First-principles data

Within HISS, a Si dangling bond (backed by three O) with B in place of the Si near the interface of SiO2 on Si0.75Ge0.25(001) strained to Si (within non-crystalline SiO2, 3.6 Å from interface no. 2) (remark: one site in one model; shallow levels aren't counted) is found to have a stable charge across the gap of Si0.75Ge0.25 of 0.00 e.